formula  space group  system  method  remark  substitution energy E_sub [eV]
tetragonal CoIn5La  P4/mmm  La-site Zr, 1 out of 4  PET-OMAD-S (machine-learned potential)  -  0.92
YAuO  P4/nmm  Zr substituting for Y, 1 in 8  r²SCAN  -  0.71
chalcopyrite CdGeP2  -  P-site Sn, 1 out of 16  r²SCAN  -  1.58
tetragonal BiGaIn6  P4/mmm  In-site Si (next to 4 Ga and 8 In), 1 out of 24  LDA  doubtful: it includes the strain energy of another functional's geometry  0.82